Formula, Symmetry, System, Theory, Result
cubic double perovskite strontium aluminum niobate, -, "(001)-plane biaxial strain: +3%, cell clamped out of plane", LMBJ, theoretical band gap 3.81 eV
CaCu₂O₃, "Pmmn, orthorhombic", -1.5% uniaxial strain parallel to [100], DFT-r2SCAN, volume 12.1 Å³ per atom